DFT results

Task: estimate the r2SCAN + Boltzmann transport with a constant relaxation time result for η2-CuAl (C2/m) (r2SCAN structure, axes b < c < a) (remark: this method missed its lab check on Hall coefficients for a constant mean free path).
Answer: directional mean of the ordinary Hall coefficient for ω_cτ ≪ 1 at 295 K (R_H < 0 for electrons) 0.768 ×10⁻¹⁰ m³/C

Task: estimate the HSE06 + Boltzmann transport with a constant mean free path result for LaRh6Ge4 (P-6m2) (r2SCAN structure) (remark: the same calculation in r2SCAN missed its lab check).
Answer: ordinary R_H (B ∥ a, B → 0, 295 K) 5.10 ×10⁻¹⁰ m³/C, low-field ordinary Hall coefficient R_H at 295 K for B ∥ c -10.7 ×10⁻¹⁰ m³/C and directional mean of the ordinary Hall coefficient for ω_cτ ≪ 1 at 295 K (R_H < 0 for electrons) -0.155 ×10⁻¹⁰ m³/C

Q: What does r2SCAN + spin-orbit coupling + Boltzmann transport with a constant relaxation time give for monoclinic Al8Mo3 (C2/m) (after r2SCAN structural relaxation, unit cell with b < a < c) (remark: the same calculation in r2SCAN missed its lab check on Hall coefficients for a constant mean free path; its Fermi surface is small, so slight doping could change this greatly; it has a gap, or nearly one, in some functional, so may be no metal; a component's sign depends on the scattering that is assumed)?
A: The directional mean of the ordinary Hall coefficient for ω_cτ ≪ 1 at 295 K (R_H < 0 for electrons) is -710 ×10⁻¹⁰ m³/C.

Q: What does PBEsol + Boltzmann transport with a constant relaxation time give for cubic Au2HfAl (Fm-3m) (relaxed using the r2SCAN functional) (remark: the same calculation in r2SCAN missed its lab check on Hall coefficients for a constant mean free path; the lattice has imaginary phonons at 295 K in one or more functionals)?
A: The weak-field ordinary Hall coefficient at 295 K is -3.72 ×10⁻¹⁰ m³/C.

Task: estimate the HSE06 + Boltzmann transport with a constant mean free path result for tetragonal RbAu4In2 (I4/mcm) (relaxed using the r2SCAN functional) (remark: the same calculation in r2SCAN missed its lab check; the mean Hall coefficient's sign depends on the scattering that is assumed; so anisotropic that a polycrystal's value can lie far from the mean).
Answer: ordinary R_H (B ∥ a, B → 0, 295 K) -5.04 ×10⁻¹⁰ m³/C, low-field ordinary Hall coefficient R_H at 295 K for B ∥ c -3.51 ×10⁻¹⁰ m³/C and directional mean of the ordinary Hall coefficient for ω_cτ ≪ 1 at 295 K (R_H < 0 for electrons) -4.53 ×10⁻¹⁰ m³/C

Q: What does HSE06 + Boltzmann transport with a constant relaxation time give for monoclinic Ca2Pd2In (C2/c) (relaxed using the r2SCAN functional, b the shortest axis and a the longest) (remark: the same calculation in r2SCAN missed its lab check on Hall coefficients for a constant mean free path; the mean Hall coefficient's sign depends on the scattering that is assumed)?
A: The directional mean of the ordinary Hall coefficient for ω_cτ ≪ 1 at 295 K (R_H < 0 for electrons) is -3.63 ×10⁻¹⁰ m³/C.

Q: What does r2SCAN + spin-orbit coupling + Boltzmann transport with a constant mean free path give for hexagonal LaAuSn (P6_3mc) (relaxed using the r2SCAN functional) (remark: the same calculation in r2SCAN missed its lab check; its Fermi surface is small, so slight doping could change this greatly)?
A: The ordinary R_H (B ∥ a, B → 0, 295 K) is -35.4 ×10⁻¹⁰ m³/C, the low-field ordinary Hall coefficient R_H at 295 K for B ∥ c is 239 ×10⁻¹⁰ m³/C and the directional mean of the ordinary Hall coefficient for ω_cτ ≪ 1 at 295 K (R_H < 0 for electrons) is 56.2 ×10⁻¹⁰ m³/C.

Task: estimate the HSE06 + Boltzmann transport with a constant mean free path result for orthorhombic LuCoGe2 (Cmcm) (at the r2SCAN equilibrium geometry, lattice constants ordered a < c < b) (remark: the same calculation in r2SCAN missed its lab check; so anisotropic that a polycrystal's value can lie far from the mean).
Answer: ordinary R_H (B ∥ a, B → 0, 295 K) 2.09 ×10⁻¹⁰ m³/C, ordinary low-field Hall coefficient R_H for B ∥ b at 295 K (negative for electrons) 0.540 ×10⁻¹⁰ m³/C, low-field ordinary Hall coefficient R_H at 295 K for B ∥ c 1.57 ×10⁻¹⁰ m³/C and directional mean of the ordinary Hall coefficient for ω_cτ ≪ 1 at 295 K (R_H < 0 for electrons) 1.40 ×10⁻¹⁰ m³/C